At the DFT-r2SCAN level, CoS2 (Pa-3) shows a maximum magnetic moment on an individual atom of 1.05 μB, a volume magnetization μ0M of 0.28 T, a magnitude of the spin polarisation P at the Fermi energy of 100 % and an energy by which FM order is favored over the best competing order of 68 meV per magnetic atom. When CoS2 (Pa-3) is measured, the ordered moment is 0.882 μB (pyrite type, single crystal, for Co, 20 K, unpolarised neutron diffraction) and the saturation moment per atom is 0.31 μB.

According to DFT-HSE06, La5 P3 Te1 (Cm) has a maximum magnetic moment on an individual atom of 0.05 μB and a volume magnetization μ0M of 0.01 T.

According to DFT-r2SCAN, Fe2Ru3RhSn2 (Pn-3m) has a maximum magnetic moment on an individual atom of 3.40 μB, a volume magnetization μ0M of 0.90 T, a magnitude of the spin polarisation P at the Fermi energy of 53 % and an energy by which FM order is favored over the best competing order of 199 meV per magnetic atom.

According to DFT-r2SCAN, PtAu2O5 (Imma) (remark: the magnetic order is undecided) has a maximum magnetic moment on an individual atom of 0.28 μB, a volume magnetization μ0M of 0.06 T, a magnitude of the spin polarisation P at the Fermi energy of 35 % and an energy by which FM order is favored over the best competing order of 2 meV per magnetic atom.

According to DFT-r2SCAN, O6 Rh2 Ru1 (P42/mnm) (remark: the magnetic order is undecided) has a maximum magnetic moment on an individual atom of 0.26 μB, a volume magnetization μ0M of 0.01 T, a magnitude of the spin polarisation P at the Fermi energy of 45 % and an energy by which FM order is favored over the best competing order of 3 meV per magnetic atom.

At the DFT-r2SCAN level, Li2NiSc2O5 (R3m) (remark: the magnetic order is undecided) shows a maximum magnetic moment on an individual atom of 1.60 μB, a volume magnetization μ0M of 0.23 T and an energy by which FM order is favored over the best competing order of 0.0 meV per magnetic atom.

According to DFT-r2SCAN, CrNb15O13 (P4/mmm) (remark: the magnetic order is undecided) has a maximum magnetic moment on an individual atom of 3.02 μB, a volume magnetization μ0M of 0.09 T, a magnitude of the spin polarisation P at the Fermi energy of 9 % and an energy by which FM order is favored over the best competing order of 2 meV per magnetic atom.

At the DFT-r2SCAN level, Li1 Pd7 (Fm-3m) (remark: the magnetic order is undecided) shows a maximum magnetic moment on an individual atom of 0.25 μB, a volume magnetization μ0M of 0.16 T, a magnitude of the spin polarisation P at the Fermi energy of 21 % and an energy by which FM order is favored over the best competing order of 2 meV per magnetic atom.

At the DFT-r2SCAN level, SrRuO5 (P6422) (remark: the magnetic order is undecided) shows a maximum magnetic moment on an individual atom of 0.80 μB, a volume magnetization μ0M of 0.03 T and an energy by which FM order is favored over the best competing order of -9 meV per magnetic atom.

At the r2SCAN+U level, Fe2 In3 O9 V1 (P63mc) shows a maximum magnetic moment on an individual atom of 3.84 μB, a volume magnetization μ0M of 0.00 T and an energy by which FM order is favored over the best competing order of -116 meV per magnetic atom.

At the DFT-PBEsol level, Ga1 Ge1 Mn6 (I-4m2) (remark: the magnetic order is undecided) shows a maximum magnetic moment on an individual atom of 2.26 μB, a volume magnetization μ0M of 0.00 T, a magnitude of the spin polarisation P at the Fermi energy of 0.00 % and an energy by which FM order is favored over the best competing order of -54 meV per magnetic atom.

According to DFT-r2SCAN, Fe3 Sn4 V3 (R3m) (remark: the magnetic order is undecided) has a maximum magnetic moment on an individual atom of 2.51 μB, a volume magnetization μ0M of 0.00 T, a magnitude of the spin polarisation P at the Fermi energy of 0.00 % and an energy by which FM order is favored over the best competing order of -4 meV per magnetic atom.

According to r2SCAN+rVV10, Cu2 Hg2 O5 Sn1 (P1) has a maximum magnetic moment on an individual atom of 0.59 μB, a volume magnetization μ0M of 0.00 T and a magnitude of the spin polarisation P at the Fermi energy of 0.00 %.

At the DFT-r2SCAN level, FeAlGe2 (P4/nmm) shows a maximum magnetic moment on an individual atom of 1.31 μB, a volume magnetization μ0M of 0.00 T, a magnitude of the spin polarisation P at the Fermi energy of 0.00 % and an energy by which FM order is favored over the best competing order of -117 meV per magnetic atom.

At the DFT-r2SCAN level, As2 Ir1 K1 Mn4 (P4/mmm) shows a maximum magnetic moment on an individual atom of 3.88 μB, a volume magnetization μ0M of 0.00 T, a magnitude of the spin polarisation P at the Fermi energy of 0.00 % and an energy by which FM order is favored over the best competing order of -286 meV per magnetic atom.

At the DFT-r2SCAN level, VCuSi2 (C2) shows a maximum magnetic moment on an individual atom of 0.80 μB, a volume magnetization μ0M of 0.00 T, a magnitude of the spin polarisation P at the Fermi energy of 0.00 % and an energy by which FM order is favored over the best competing order of -6 meV per magnetic atom.